Computed values

HSE06 gives KYCuSe3 (P2_1/m, No. 11) a computed band gap Eg of 0.00 eV.